compound & space group & method & result \\
\hline
La$_4$ScAg$_5$ & P4/mmm, #123 & r²SCAN & CIELAB lightness L* 75; a* 0.00; CIELAB b* -1; chroma in the CIE L*a*b* colour space 1 \\
Na$_2$CaBiH & P4/mmm, #123 & r2SCAN shifted to the HSE06 gap + spin-orbit coupling & real part of the refractive index at 589 nm with the electric field perpendicular to c 3.54; c-axis refractive index at 589 nm 3.27 \\
RbAu(SeO4)2 & P-1 & r²SCAN & ΔE$_f$ -0.78 eV per atom \\
YMg$_3$Zn$_8$ & P3m1, #156 & r²SCAN & ω$_p$ 4.21 eV; Fermi velocity v$_F$ (rms) 6.19 ×10⁵ m/s; ρλ 18.3 ×10⁻¹⁶ Ω m²; ħω_p,min 3.84 eV; maximum plasma frequency 4.39 eV; product of resistivity and electron mean free path along the most favourable axis 17.2 ×10⁻¹⁶ Ω m² \\